methylated amorphous SiO2 (a model of SiOCH), with 2.8 Si-CH3 and 1.4 OH per nm², carrying the product of Ru(chd)(CO)3 → Ru(chd)(CO)2* + CO, reaction Ru(chd)(CO)2* + H2 → RuH(CO)2(chd·H)* (and then RuC8H10O2 leaves to the gas), lateral cell area 1.45 nm², under 10 Pa of gas by transition-state theory on r2SCAN+rVV10 (remark: not checked against measurements; one patch of a glass that a learned potential made; the slab may have a lower form) → log10 of the prefactor of the reaction from the adsorbed state in s⁻¹ at 250 °C 9.8, base-10 logarithm of the unimolecular rate constant from the adsorbed state in s⁻¹ at 250 °C 6.5